DFT results

reaction Ru(C2H5)Cp(CO)2* → RuCp(CO)2* + C2H5* on Ru(10-15) precovered with 8.9 O per nm², periodic surface cell of 1.69 square nanometres; harmonic transition-state theory on RPBE//rev-vdW-DF2 (remark: the layer rearranges into a higher form than its reference, and a lower one may exist; the layer has a lower arrangement that the search missed; the program warned about an electronic state; the search may have missed a lower arrangement of the layer; may be too fast, as any rise to the separated fragments isn't counted); log10 of the rate constant of the forward reaction in s⁻¹ at 200 °C 1.4; log10 of the rate constant of the forward reaction in s⁻¹ at 300 °C 3.6; log10 of the rate constant of the forward reaction in s⁻¹ at 400 °C 5.2
reaction CHCHCHCC* + O* → CCHCHCC* + OH* on the Ir(100) surface; harmonic transition-state theory on rev-vdW-DF2 (remark: this method missed its lab check on barriers; a lower minimum lies just before the saddle); log10 of the forward rate constant in s⁻¹ at 200 °C, per site at unit coverages 8.6; log10 of the forward rate constant in s⁻¹ at 300 °C, per site at unit coverages 9.3; log10 of the forward rate constant in s⁻¹ at 400 °C, per site at unit coverages 9.9
the reaction CH2CH* + O* → CH2C* + OH* on Rh(100); harmonic transition-state theory on RPBE//rev-vdW-DF2; log10 of the forward rate constant in s⁻¹ at 200 °C, per site at unit coverages 4.1; log10 of the forward rate constant in s⁻¹ at 300 °C, per site at unit coverages 5.7; log10 of the forward rate constant in s⁻¹ at 400 °C, per site at unit coverages 6.8; log10 of the reverse rate constant in s⁻¹ at 300 °C, per site at unit coverages 1.4
reaction MoCp2Cl2* → Mo(cyclo[CCHCHCHCH])CpCl2* + H* on Mo(110) precovered with 6.8 Cl per nm², periodic surface cell of 1.75 square nanometres; harmonic transition-state theory on optB88-vdW//rev-vdW-DF2 (remark: the same calculation in rev-vdW-DF2 missed its lab check on clean surfaces' barriers; an adsorbed state may be short-lived; may be too fast, as any rise to the separated fragments isn't counted); log10 of the rate constant of the forward reaction in s⁻¹ at 200 °C 4.8; log10 of the rate constant of the forward reaction in s⁻¹ at 300 °C 6.1; log10 of the rate constant of the forward reaction in s⁻¹ at 400 °C 7.0